gaseous SiCl3(hmds)⁻ (doublet, anion of: (bis(trimethylsilyl)amino)trichlorosilane) was studied in ωB97X-D3(BJ), where its q_Hirshfeld(central Si) equals 0.24 e, its min. signed Hirshfeld charge on one Cl atom equals -0.31 e, its highest q_Hirshfeld among the Cl atoms equals -0.17 e, its summed Hirshfeld atomic charges of the bis(trimethylsilyl)amido ligand equals -0.45 e, its central Si Hirshfeld spin population equals 0.51 and its min. Hirshfeld spin on one Cl atom equals 0.05.